Relaxed structures from a DFT study of ZrCp(NMe2)3 adsorbed on bare bixbyite Y2O3(111)

They can include metastable forms and reference structures, such as a clean host or a free molecule. Learned potentials proposed many of the starting structures, and made any amorphous part.

A slab (C11H23N3O72Y48Zr), relaxed in r2SCAN+rVV10 with the first 40 atoms held:
158
Lattice="14.9658 0 0 -7.4829 12.9608 0 0 0 32" pbc="T T F"
O -0.028 6.558 5
O -1.793 9.699 5
O 1.81 9.658 5.001
O 3.585 6.307 5.317
O -3.818 6.697 5.316
O 0.222 12.912 5.317
O 9.199 3.11 5.449
O 7.665 6.412 5.45
O 10.955 0.029 5.457
O 5.573 3.434 5.451
O 2.027 3.454 5.459
O 9.457 9.473 5.458
Y 7.277 2.026 5.811
Y 9.565 5.29 5.811
Y 5.596 5.64 5.811
Y -0.003 8.639 5.75
Y -1.866 5.791 5.893
Y 3.393 8.45 5.894
Y -1.538 11.675 5.894
Y 11.103 2.109 6.04
Y 3.754 2.286 6.041
Y 1.62 5.535 6.039
Y 7.582 8.562 6.041
Y -3.504 8.785 6.039
Y 1.873 11.597 6.039
Y 0.318 2.337 6.259
Y -5.621 11.512 6.259
Y 5.294 12.068 6.259
O 1.976 0.774 6.368
O 13.301 1.325 6.368
O 7.161 10.857 6.368
O 5.379 0.816 6.641
O 11.563 4.25 6.64
O 5.496 7.889 6.642
O -0.355 4.382 6.806
O 3.86 10.463 6.805
O -3.515 11.072 6.805
O -1.696 7.598 7.076
O 1.743 7.694 7.076
O -0.058 10.624 7.076
O 7.547 2.274 7.974
O 5.685 5.271 7.971
O 9.207 5.401 7.978
O 11 1.897 8.218
O 3.625 2.477 8.213
O 7.824 8.574 8.215
O 0.286 2.117 8.445
O 2.006 5.114 8.361
O -4.047 8.65 8.361
O -5.805 11.649 8.44
O 2.031 12.129 8.352
O 5.504 12.165 8.447
Y 2.131 0.874 8.834
Y 5.572 1.331 8.808
Y 13.137 1.426 8.849
Y 11.012 4.167 8.819
Y 5.859 7.455 8.806
Y 7.171 10.669 8.836
Y -0.018 4.336 9.032
Y 7.476 4.316 9.004
Y -3.742 10.788 9.018
Y 3.736 10.793 9.009
Y 9.102 1.17 9.207
Y 3.95 4.474 9.21
Y 1.831 7.222 9.195
Y 9.396 7.291 9.224
Y -2.126 7.737 9.213
Y 0.298 10.916 9.197
O -0.271 6.523 9.574
O 1.974 9.45 9.585
O -1.692 9.947 9.603
O -2.026 3.521 9.727
O 5.446 9.461 9.679
O -3.448 12.942 9.684
O 7.133 0.05 9.814
O 11.338 6.148 9.835
O 3.986 6.728 9.809
O 9.264 3.35 10.033
O 5.752 3.232 10.052
O 7.409 6.349 10.056
O 1.682 1.04 10.963
O 13.241 0.97 10.983
O 7.53 10.973 10.968
O -3.988 10.514 11.23
O 3.62 11.128 11.223
O 0.279 4.262 11.278
O 9.448 0.729 11.378
O 3.385 4.38 11.373
O 9.572 7.816 11.403
O 1.697 7.318 11.572
O -1.943 7.825 11.609
O 0.304 10.72 11.679
Y -0.262 6.338 11.831
Y 2.179 9.523 11.764
Y -1.883 10.058 11.786
Y 7.366 0.051 11.985
Y 3.862 6.524 11.975
Y 5.596 9.996 11.994
Y -3.991 12.807 11.995
Y 11.561 0.178 12.102
Y 1.857 2.858 12.131
Y -1.626 3.1 12.081
Y 11.17 6.422 12.061
Y 9.329 2.982 12.179
Y 5.384 3.337 12.215
Y 7.675 6.598 12.218
Y 9.01 9.916 12.151
Y 7.482 12.953 12.279
O 7.275 2.204 12.58
O 11.352 2.33 12.644
O 9.382 5.174 12.561
O 5.759 5.511 12.585
O 3.999 8.601 12.583
O -1.992 12.107 12.577
O 3.794 1.941 12.724
O 7.241 8.675 12.712
O -2.005 5.267 12.917
O -5.7 11.892 13.043
O 5.654 11.949 13.034
O 0.029 2.071 13.058
H 1.911 5.2 13.718
H -3.567 9.156 13.754
H 1.838 7.633 14.096
H -1.962 8.537 14.223
H 0.523 4.224 14.27
N 0.19 6.321 14.29
C 1.065 5.166 14.443
N -3.527 7.138 14.444
H 9.413 7.787 14.4
H 0.304 8.413 14.526
C -3.029 8.503 14.478
C 0.916 7.517 14.688
H 10.945 2.702 14.776
H 10.864 4.435 14.952
Zr -1.858 5.677 14.995
H 9.658 6.133 14.966
C 10.086 7.135 14.99
N 12.8 3.612 15.15
H 13.241 1.562 15.251
C 11.371 3.536 15.348
H 1.531 5.103 15.437
H -3.15 8.992 15.454
H -0.41 2.618 15.726
H 1.219 7.517 15.743
C 13.473 2.499 15.775
H 10.033 7.515 16.02
H 11.095 3.432 16.409
H -0.773 8.274 16.711
H 13.173 2.369 16.828
C -1.194 7.31 16.952
H 0.595 5.984 17.128
C -0.475 6.105 17.176
C -2.549 7.043 17.199
H -3.349 7.764 17.165
C -1.393 5.11 17.538
C -2.686 5.682 17.529
H -1.153 4.089 17.785
H 11.357 5.183 17.781

A slab (C11H23N3O72Y48Zr), relaxed in r2SCAN+rVV10 with the first 40 atoms held:
158
Lattice="14.9658 0 0 -7.4829 12.9608 0 0 0 32" pbc="T T F"
O -0.028 6.558 5
O -1.793 9.699 5
O 1.81 9.658 5.001
O 3.585 6.307 5.317
O -3.818 6.697 5.316
O 0.222 12.912 5.317
O 9.199 3.11 5.449
O 7.665 6.412 5.45
O 10.955 0.029 5.457
O 5.573 3.434 5.451
O 2.027 3.454 5.459
O 9.457 9.473 5.458
Y 7.277 2.026 5.811
Y 9.565 5.29 5.811
Y 5.596 5.64 5.811
Y -0.003 8.639 5.75
Y -1.866 5.791 5.893
Y 3.393 8.45 5.894
Y -1.538 11.675 5.894
Y 11.103 2.109 6.04
Y 3.754 2.286 6.041
Y 1.62 5.535 6.039
Y 7.582 8.562 6.041
Y -3.504 8.785 6.039
Y 1.873 11.597 6.039
Y 0.318 2.337 6.259
Y -5.621 11.512 6.259
Y 5.294 12.068 6.259
O 1.976 0.774 6.368
O 13.301 1.325 6.368
O 7.161 10.857 6.368
O 5.379 0.816 6.641
O 11.563 4.25 6.64
O 5.496 7.889 6.642
O -0.355 4.382 6.806
O 3.86 10.463 6.805
O -3.515 11.072 6.805
O -1.696 7.598 7.076
O 1.743 7.694 7.076
O -0.058 10.624 7.076
O 7.552 2.289 7.971
O 5.677 5.275 7.979
O 9.216 5.4 7.975
O 11.002 1.901 8.211
O 3.622 2.491 8.216
O 7.817 8.577 8.215
O 0.29 2.11 8.44
O 2.011 5.136 8.365
O -4.043 8.653 8.352
O -5.811 11.646 8.444
O 2.042 12.14 8.357
O 5.501 12.149 8.443
Y 2.135 0.877 8.834
Y 5.574 1.345 8.807
Y 13.136 1.407 8.837
Y 11.021 4.16 8.807
Y 5.846 7.446 8.814
Y 7.164 10.665 8.83
Y 0.004 4.33 9.019
Y 7.484 4.316 9.006
Y -3.742 10.795 9.013
Y 3.719 10.783 9.023
Y 9.111 1.184 9.21
Y 3.947 4.493 9.23
Y 1.842 7.257 9.222
Y 9.396 7.298 9.21
Y -2.124 7.759 9.2
Y 0.305 10.934 9.2
O -0.283 6.527 9.613
O 1.966 9.466 9.59
O -1.697 9.944 9.587
O -2.009 3.502 9.685
O 5.439 9.45 9.705
O -3.442 12.942 9.675
O 7.142 0.089 9.809
O 11.347 6.154 9.816
O 3.972 6.75 9.849
O 7.428 6.352 10.031
O 5.756 3.241 10.055
O 9.286 3.365 10.051
O 13.209 0.924 10.967
O 1.686 1.028 10.963
O 7.507 10.958 10.971
O 0.363 4.247 11.226
O -3.978 10.521 11.229
O 3.646 11.072 11.267
O 9.481 0.739 11.37
O 3.405 4.387 11.407
O 9.593 7.819 11.387
O 1.68 7.38 11.633
O 0.294 10.773 11.562
O -1.959 7.859 11.675
Y -0.287 6.302 11.799
Y -1.861 10.084 11.768
Y 2.123 9.576 11.86
Y 7.382 0.081 11.977
Y -1.621 3.096 11.994
Y 11.235 6.354 11.988
Y 5.606 9.995 11.979
Y -3.981 12.805 11.988
Y 11.553 0.17 12.149
Y 1.864 2.841 12.148
Y 3.824 6.467 12.074
Y 9.017 9.914 12.129
Y 9.381 2.991 12.215
Y 5.409 3.345 12.216
Y 7.717 6.587 12.179
Y -7.482 12.956 12.276
O 5.797 5.537 12.54
O 7.311 2.232 12.581
O -2.012 5.178 12.571
O 9.416 5.195 12.574
O -1.972 12.125 12.567
O 3.826 1.93 12.698
O 11.384 2.307 12.73
O 7.235 8.661 12.685
O 0.025 2.068 13.036
O 3.937 8.604 12.952
O -5.701 11.884 13.027
O 5.677 11.907 13.045
H 1.494 5.201 13.424
H 1.907 12.036 13.698
H -0.088 10.597 13.902
H 3.653 4.187 14.347
H 0.973 6.658 14.329
H 3.471 11.406 14.301
C 1.651 5.796 14.351
N 1.888 10.004 14.372
N 3.039 6.224 14.483
C 2.385 11.369 14.456
H 6.45 7.887 14.662
H 0.067 8.988 14.681
C 0.456 10.009 14.659
H 5.763 10.458 14.797
H 4.892 5.315 14.919
C 3.828 5.09 14.964
Zr 3.32 8.376 15.025
H 1.316 5.158 15.176
C 5.843 8.316 15.444
H 2.17 11.838 15.429
C 5.468 9.674 15.486
H 0.21 10.465 15.624
H 3.564 4.796 15.99
C 5.246 7.66 16.549
N 1.811 8.009 16.518
C 4.629 9.855 16.616
H 2.131 5.942 16.806
H 5.341 6.615 16.802
H 1.66 10.076 16.946
H 4.186 10.79 16.93
C 1.677 6.798 17.297
C 4.513 8.616 17.281
C 1.391 9.106 17.366
H 0.623 6.549 17.502
H 0.304 9.105 17.547
H 3.947 8.426 18.179
H 2.167 6.894 18.283
H 1.868 9.05 18.361

A slab (C11H23N3O72Y48Zr), relaxed in r2SCAN+rVV10 with the first 40 atoms held:
158
Lattice="14.9658 0 0 -7.4829 12.9608 0 0 0 32" pbc="T T F"
O -0.028 6.558 5
O -1.793 9.699 5
O 1.81 9.658 5.001
O 3.585 6.307 5.317
O -3.818 6.697 5.316
O 0.222 12.912 5.317
O 9.199 3.11 5.449
O 7.665 6.412 5.45
O 10.955 0.029 5.457
O 5.573 3.434 5.451
O 2.027 3.454 5.459
O 9.457 9.473 5.458
Y 7.277 2.026 5.811
Y 9.565 5.29 5.811
Y 5.596 5.64 5.811
Y -0.003 8.639 5.75
Y -1.866 5.791 5.893
Y 3.393 8.45 5.894
Y -1.538 11.675 5.894
Y 11.103 2.109 6.04
Y 3.754 2.286 6.041
Y 1.62 5.535 6.039
Y 7.582 8.562 6.041
Y -3.504 8.785 6.039
Y 1.873 11.597 6.039
Y 0.318 2.337 6.259
Y -5.621 11.512 6.259
Y 5.294 12.068 6.259
O 1.976 0.774 6.368
O 13.301 1.325 6.368
O 7.161 10.857 6.368
O 5.379 0.816 6.641
O 11.563 4.25 6.64
O 5.496 7.889 6.642
O -0.355 4.382 6.806
O 3.86 10.463 6.805
O -3.515 11.072 6.805
O -1.696 7.598 7.076
O 1.743 7.694 7.076
O -0.058 10.624 7.076
O 7.546 2.272 7.973
O 5.684 5.269 7.97
O 9.204 5.395 7.977
O 11.002 1.892 8.211
O 3.623 2.477 8.212
O 7.825 8.574 8.213
O 0.283 2.121 8.445
O 2.001 5.121 8.359
O -4.043 8.648 8.364
O -5.799 11.647 8.44
O 2.031 12.127 8.351
O 5.512 12.167 8.446
Y 2.13 0.874 8.835
Y 5.573 1.331 8.807
Y 13.132 1.42 8.832
Y 11 4.167 8.812
Y 5.852 7.457 8.805
Y 7.178 10.667 8.839
Y -0.016 4.349 9.02
Y 7.475 4.312 9.01
Y -3.735 10.784 9.024
Y 3.74 10.805 9.015
Y 9.104 1.167 9.206
Y 3.948 4.475 9.207
Y 1.837 7.234 9.197
Y 9.393 7.288 9.218
Y -2.128 7.73 9.222
Y 0.298 10.913 9.202
O -0.265 6.536 9.598
O 1.985 9.457 9.591
O -1.685 9.926 9.618
O -2.03 3.52 9.713
O 5.446 9.468 9.676
O -3.449 12.942 9.684
O 7.139 0.052 9.813
O 11.34 6.139 9.833
O 3.981 6.728 9.813
O 9.27 3.329 10.022
O 7.398 6.353 10.041
O 5.749 3.23 10.051
O 1.671 1.044 10.962
O 13.204 0.985 10.982
O 7.538 10.977 10.969
O -3.975 10.512 11.238
O 3.625 11.15 11.233
O 0.258 4.265 11.256
O 9.466 0.741 11.39
O 3.373 4.373 11.358
O 9.569 7.811 11.387
O 1.701 7.34 11.579
O -1.956 7.8 11.677
O 0.311 10.732 11.667
Y 2.192 9.539 11.773
Y -1.871 10.055 11.811
Y -0.219 6.344 11.854
Y 7.37 0.051 11.983
Y -1.639 3.089 11.988
Y 3.851 6.524 11.986
Y 5.608 10 11.988
Y -3.992 12.809 11.993
Y 1.848 2.864 12.13
Y 11.124 6.409 12.07
Y 11.56 0.192 12.151
Y 9.331 2.968 12.18
Y 5.377 3.334 12.213
Y 7.656 6.595 12.201
Y 9.028 9.908 12.164
Y 7.482 12.948 12.28
O 9.347 5.149 12.44
O 7.271 2.203 12.576
O 5.746 5.505 12.579
O 4.014 8.604 12.564
O -1.989 12.118 12.566
O 3.778 1.945 12.723
O 11.37 2.371 12.744
O 7.246 8.675 12.699
O -0.024 2.082 13.04
O -1.968 5.283 13.046
O -5.701 11.901 13.04
O 5.662 11.949 13.035
H 1.963 5.059 13.521
H -0.593 8.795 13.756
H -3.577 8.919 13.819
H 0.443 4.159 13.892
C 1.094 4.973 14.222
N 0.391 6.239 14.331
H 9.689 8.605 14.286
H 2.265 7.238 14.402
N -3.996 6.944 14.486
C -4.219 8.382 14.529
H -1.801 9.945 14.453
H 8.869 6.648 14.68
C -1.014 9.195 14.69
Zr -1.834 6.114 14.919
C 1.336 7.128 14.992
H 9.854 5.254 15.111
H -1.036 3.021 15.19
H 1.542 4.659 15.176
C 9.82 6.339 15.151
H 0.935 8.121 15.154
H -0.215 9.793 15.164
H 11.342 3.576 15.458
N -1.503 8.137 15.525
H -4.052 8.836 15.513
C -1.458 3.763 15.858
C 12.137 4.06 16.007
H 1.64 6.737 15.976
H 9.733 6.661 16.2
C -0.736 4.628 16.715
H -2.426 9.636 16.708
H 0.335 4.655 16.842
C -1.869 8.693 16.816
C 12.013 5.097 16.969
H 11.091 5.532 17.319
C -1.657 5.44 17.408
H -2.504 8.009 17.379
H -0.983 8.918 17.43
H -1.405 6.192 18.138
